Computed values

We ran DFT-r2SCAN on alpha-Ti (P63/mmc) (remark: doubtful) and found that its Fermi velocity averaged over the Fermi surface is 2.945 10⁵ m/s.

When fcc silver is calculated with DFT-PBEsol, the Fermi velocity averaged over the Fermi surface is 14.12 10⁵ m/s.

We ran DFT-PBEsol on simple cubic bismuth (Pm-3m, cubic) (remark: doubtful) and found that its Fermi velocity averaged over the Fermi surface is 16.49 10⁵ m/s.

When cubic palladium antimonide (F-43m, cubic) is calculated with DFT-PBE (remark: doubtful), the Fermi velocity averaged over the Fermi surface is 7.967 10⁵ m/s.